Calculated properties

With LDA, we obtain for Co at the (10-12)[1-210] symmetric tilt grain boundary in hcp Ru (substituting for Ru, 5.84 solute atoms per nm²) (remark: the functionals differ on the solute's moment) a magnetic moment of the Co solute of 0.68 μB.